First-principles data

According to vdW-DF-cx, monoclinic indium aluminum selenide (InAlSe3) (C2/m, no. 12) (at 3 GPa) has an average volume per atom of 24.6 A^3/atom. At the r2SCAN+D3(BJ)+SOC level, Sr2N2F (C2/c) shows an E_form of -1.74 eV atom⁻¹. At the r2SCAN level, hexagonal rubidium silver gold selenide (Rb2AgAuSe2) (P-6m2, no. 187) shows an E_form of -0.79 eV atom⁻¹. According to HSE06, monoclinic Al2PSb (Cm, no. 8) has a theoretical electronic band gap of 1.40 eV. According to r2SCAN, trigonal calcium magnesium arsenide (CaMg5As4) (P-3m1, no. 164) has a theoretical electronic band gap of 1.51 eV. At the HSE06 level, rhombohedral yttrium indium gallium nitride (Y2In2GaN5) (R-3m, no. 166) shows a theoretical electronic band gap of 2.26 eV. At the HSE06 level, rhombohedral Ge3Si11 (R3m, no. 160) (ε_[1-100] = +2.4%, uniaxial) shows a mean transverse strain ε_trans of -0.456 %. At the PET-OMat-S (machine-learned potential) level, rhombohedral intermetallic Mg3Rh3In (R-3m, no. 166) shows a compression modulus of 101 GPa.